| formula | symmetry | method | result |
|---|---|---|---|
| Ba2SrReO6 | R-3 | r2SCAN | quadrupole coupling size (Sr) 19.7 MHz; highest NQR line (Sr) 3.27 MHz; field gradient Vzz (Re) -23.4 ×10²¹ V/m²; field gradient's asymmetry (Re) 0.01; quadrupole coupling size (Re) 1098 MHz; highest NQR line (Re) 330 MHz |
| MnZr2TiS6 | R3, no. 146 | r2SCAN | quadrupole coupling size (Ti) 22.9 MHz; highest NQR line (Ti) 4.84 MHz |
| CaLaIr2Al | Imm2, no. 44 | r2SCAN | quadrupole coupling size (La) 60.4 MHz; highest NQR line (La) 12.7 MHz; field gradient Vzz (Al) 4.84 ×10²¹ V/m²; field gradient's asymmetry (Al) 0.41; quadrupole coupling size (Al) 17.2 MHz; highest NQR line (Al) 4.99 MHz |
| TiGeSe4 | Cmc21, no. 36 | r²SCAN+rVV10 | quadrupole coupling size (Ge) 59.9 MHz; highest NQR line (Ge) 9.95 MHz |
| Fr6PoO6 | R-3, no. 148 | r²SCAN+rVV10 | quadrupole coupling size (O) 7.79 MHz; highest NQR line (O) 2.34 MHz |
| Ca2Pd4GaSi3 | P-4m2, no. 115 | r2SCAN | quadrupole coupling size (Ga) 15.0 MHz; highest NQR line (Ga) 7.50 MHz |
| K2PdVSe4 | Fddd | r²SCAN+rVV10 | quadrupole coupling size (V) 3.17 MHz; highest NQR line (V) 0.670 MHz; field gradient Vzz (Se) 15.5 ×10²¹ V/m²; field gradient's asymmetry (Se) 0.22 |
| Pb4O2SCl2 | C2/m | r²SCAN+rVV10 | quadrupole coupling size (S) 10.1 MHz; highest NQR line (S) 5.07 MHz; field gradient Vzz (Cl) -1.65 ×10²¹ V/m²; field gradient's asymmetry (Cl) 0.53; quadrupole coupling size (Cl) 3.25 MHz; highest NQR line (Cl) 1.70 MHz |